Calculated properties

## orthorhombic CsKCdPb (Ama2), In_Pb center, sublattice concentration 1/8
DFT-PBEsol results
net spin moment of the cell: 1 μB
largest spin moment on one atom: 0.121 μB

## bridgmanite (magnesium metasilicate) (Pnma), C_O center (4-fold site), sublattice concentration 1/24
vdW-DF2 results
net spin moment of the cell: 2 μB
largest spin moment on one atom: 0.815 μB

## trigonal ordered Cd0.875Hg0.125S0.25Se0.75 (P3m1), Hg_S× center (next to 3 Cd and 1 Hg), 32 atoms per supercell
r2SCAN+D3(BJ) results
net spin moment of the cell: 0.000 μB
largest spin moment on one atom: 0.000 μB

## hexagonal LiNbTe2 (P6_3/mmc), Nb_Te× center, 32 atoms per supercell
MS0 results
net spin moment of the cell: 1 μB
largest spin moment on one atom: 0.437 μB

## orthorhombic sodium acid fluoride (Pnnm), Va_F× center, 32 atoms per supercell
DFT-r2SCAN results
net spin moment of the cell: 1 μB
largest spin moment on one atom: 0.253 μB

## monoclinic InAl5As6 (C2), Va_In× center, 48 atoms per supercell
r2SCAN+D3(BJ) results
net spin moment of the cell: 3 μB
largest spin moment on one atom: 0.326 μB

## α-SnS (Pnma), Re atom occupying a Sn lattice site, 1 in every 16 substituted
TM results
net spin moment of the cell: 1 μB
largest spin moment on one atom: 0.814 μB

## triclinic La3TaO7 (P-1), Cl_O center (site 6 of 7), sublattice concentration 1/28
r2SCAN+D3(BJ) results
net spin moment of the cell: 1 μB
largest spin moment on one atom: 0.318 μB

## tetragonal Rb5CoTeO2 (P4/mmm), Ba_Rb center (10-fold site), sublattice concentration 1/20
TM results
remark: doubtful
net spin moment of the cell: 0.249 μB
largest spin moment on one atom: 1.775 μB

## Ga3SeS2, Cd_Ga center (site 4 of 6) in a sheet, sublattice concentration 1/18
DFT-PBEsol results
net spin moment of the cell: 1 μB
largest spin moment on one atom: 0.107 μB

## double perovskite Sr2GdRuO6, Sr_Gd× center, 40 atoms per supercell
DFT-PBEsol results
remark: not the ground state
net spin moment of the cell: 32 μB
largest spin moment on one atom: 6.836 μB

## orthorhombic ordered Sr0.5Ca0.5SnO3 (Pmn2_1), vanadium atom occupying a tin lattice site, sublattice concentration 1/8
r2SCAN+D3(BJ) results
net spin moment of the cell: 1 μB
largest spin moment on one atom: 0.849 μB

## Cs2TlTiBr6 (I4/mmm), I substituting for Br, 1 in 18
DFT-r2SCAN results
net spin moment of the cell: 3 μB
largest spin moment on one atom: 0.896 μB

## orthorhombic CsMg2Cd2As3 (Pmmm), As_i× center, 32 atoms per supercell
DFT-r2SCAN results
remark: doubtful
net spin moment of the cell: 0.333 μB
largest spin moment on one atom: 0.065 μB

## GeS2 (P42/nmc), Re substituting for Ge, 1 in 8
optB88-vdW results
remark: doubtful: the moment doesn't fit the electron count, so bands are partly filled on this k-mesh
net spin moment of the cell: 0.702 μB
largest spin moment on one atom: 0.334 μB

## monoclinic ordered Rb1.5K0.5AuSb (Pm), Va_K× center, 32 atoms per supercell
vdW-DF2 results
remark: doubtful
net spin moment of the cell: 0.289 μB
largest spin moment on one atom: 0.032 μB

## tetragonal ordered Cd0.5Hg0.25Zn0.25Te (P-42m), Mn_Zn center, sublattice concentration 1/4
DFT-PBEsol results
net spin moment of the cell: 5 μB
largest spin moment on one atom: 4.231 μB

## wakefieldite (yttrium vanadate), Cr_V center, sublattice concentration 1/8
DFT-PBEsol results
net spin moment of the cell: 1 μB
largest spin moment on one atom: 0.725 μB

## cubic Mn2CoAl (F-43m), Ag_Mn center (next to 4 Al and 4 Mn), 6.25% Ag doping
N12 results
remark: doubtful: the moment doesn't fit the electron count, so bands are partly filled on this k-mesh
net spin moment of the cell: 20.17 μB
largest spin moment on one atom: 2.337 μB

## monoclinic aluminum orthoniobate (C2/c), H_i× center, 24 atoms per supercell
r2SCAN+D3(BJ) results
net spin moment of the cell: 1 μB

## tetragonal Mg2AgAlS4 (I-42m), Fe_Mg center, sublattice concentration 1/16
DFT-r2SCAN results
net spin moment of the cell: 4 μB
largest spin moment on one atom: 3.429 μB

## tetragonal CaCu2O2 (I4_1/amd), Co_Cu center, 12.5% Co doping
LDA+U results
net spin moment of the cell: 2 μB
largest spin moment on one atom: 2.010 μB

## rhombohedral SrCoGe2 (R-3m), Va_Sr× center, 32 atoms per supercell
DFT-PBEsol results
remark: doubtful
net spin moment of the cell: 4.299 μB

## triclinic H4Mn2P2SO9 (P1), distant pair
DFT-PBEsol results
remark: not the ground state
net spin moment of the cell: 16 μB
largest spin moment on one atom: 3.350 μB